DFT results

Ir(111), with a quarter layer of O in fcc hollows (2×2), Cl atom (bonded to Si) of intact adsorbed SiMe2Cl2, coverage 0.98 per nm²; r²SCAN+rVV10 (remark: at best metastable, as a reacted form is lower); d(Cl–Si): 2.06 Å; z − z(top heavy atom of the adsorbate-free surface): 4.5 Å
bare monoclinic ZrO2(-111), Cl atom (bonded to Si, and to Zr of the surface) of intact adsorbed SiH2Cl2, coverage 0.75 per nm²; r²SCAN+rVV10 (remark: at best metastable, as a reacted form is lower); d(Cl–Si): 2.20 Å; Cl–Zr bond length to the surface: 2.86 Å; z − z(top heavy atom of the adsorbate-free surface): 1.4 Å